TiW7 (space group R-3m), (10-11) surface / r2SCAN+rVV10 / γ_surf 4.13 J/m^2